Computed values

[r²SCAN] BaMg6In2 [P4/mmm]: interband ε2 (0.5 eV) = 55, interband ε2 (0.75 eV) = 38, interband ε2 (1 eV) = 30, interband ε2 (1.25 eV) = 55, interband ε2 (1.5 eV) = 31, interband ε2 (2 eV) = 18